Q: What does r2SCAN+rVV10 give for BaCrO$_2$F (space group Cmcm)?
A: The largest atomic magnetic moment is 2.22 μB, the magnetisation μ$_{0M}$ is 0.00 T and the energetic preference for ferromagnetism over the lowest-lying alternative ordering is -224.8 meV per magnetic atom.

Task: estimate the an optimally tuned hybrid (PBE-based) result for spinel magnesium orthosilicate.
Answer: computed E$_g$^dir − E$_g$ (optimally tuned hybrid) 0.02 eV, tuned fraction of short-range exact exchange 35.3 % and spread of the WF selected for tuning 0.85 Å²

Task: estimate the DFT-r2SCAN result for RbCr$_5$Te$_4$Se$_4$ (space group C2/m).
Answer: atomic volume 25.3 Å³ per atom

Q: What does DFT-r2SCAN give for Gd$_3$Co$_4$Zn$_2$Si$_6$ (space group I4/mmm)?
A: The shear modulus of elasticity is 75 GPa and the Young's modulus E is 187 GPa.

Q: What does r2SCANh give for SrAl$_2$Ge$_2$ (space group P$\bar{3}$m1)?
A: The ΔH$_f$ is -0.50 eV/atom.

Task: estimate the DFT-HSE06 result for K$_2$MgCrF$_6$ (space group I4/mmm).
Answer: decrease in HSE06 E$_g$ on switching to the FM configuration 0.06 eV and HSE06 band gap in the ferromagnetic state 4.27 eV

Task: estimate the DFT-r2SCAN result for Ca$_2$LuVO$_6$ (space group P2$_1$/c).
Answer: net magnetization 0.00 μB per atom

Q: What does r2SCAN+U give for ordered Rb$_{0.5}$Li$_{0.5}$FeO$_2$ (space group Pma2)?
A: The computed lowest direct bandgap is 3.47 eV.